Calculated properties

W substituting for Ni at the Σ11 (113)[1-10] symmetric tilt grain boundary in fluorite NiSi2 (substituting on the most open Ni site, one solute atom per 0.72 nm²) was studied in DFT-r2SCAN (remark: not checked against measurements), where its segregation energy relative to a substitutional site in bulk NiSi2 (negative = favorable segregation) equals -0.73 eV.
Sb substituting for Si at the coincidence interface of Si-terminated NiSi2(111) with Ti-terminated TiN(111) (one solute atom per 0.88 nm², matched at 7:12 surface cells, rotated by 10.9°, TiN strained by -2.8% and -2.8%) was studied in DFT-r2SCAN (remark: not checked against measurements; an idealized interface, with no sites tried inside the TiN), where its solute binding energy at the most stable site relative to a substitutional site in bulk NiSi2, negative if bound equals -1.01 eV.
Within DFT-r2SCAN, Cl substitution for Si at the Si-terminated NiSi2(111) ∥ O-terminated α-quartz SiO2(0001) CSL interface (areal solute density 1/0.88 nm⁻², commensurate 7:4 surface cells, θ = 19.1°, ε(SiO2) = 2.4%, 2.4%) (remark: not checked against measurements; an idealized interface, with no sites tried inside the SiO2; the partner has distorted; the solute relaxes over 1 Å off that site) is found to have a solute binding energy at the most stable site relative to a substitutional site in bulk NiSi2, negative if bound of -3.28 eV.
S occupying an interfacial Si site in the coincidence-matched Si-terminated NiSi2(111)/Ta-terminated WC-type TaN(0001) heterostructure (areal solute density 1/0.88 nm⁻², commensurate 7:12 surface cells, θ = 10.9°, ε(TaN) = -1%, -1%) was studied in RPBE (remark: not checked against measurements; an idealized interface, with no sites tried inside the TaN), where its solute binding energy at the most stable site relative to a substitutional site in bulk NiSi2, negative if bound equals -1.21 eV.